[DFT (PBEsol)] YGaSi2 [No. 123]: elastic-constant Debye temperature TD = 373.5 K